Calculated properties

Compound, Symmetry, Case, Functional, Result
tetragonal Mg6VFeO8, P4/mmm, "neutral vacancy on the Mg sublattice (v_Mg) (site 1 of 3), 32-atom cell", optB86b-vdW, density of states within about 0.4 eV of the Fermi level 0.299 states/eV per atom; spin polarisation near the Fermi level 25.15 %; net spin moment of the cell 12.28 μB; largest spin moment on one atom 3.440 μB
RhPdAu7, Imm2, -, GGA-PBEsol, density of states within about 0.4 eV of the Fermi level 0.667 states/eV per atom; energy of mixing from RhPd8 and RhAu8 in the I4/mmm structure -22.73 meV/atom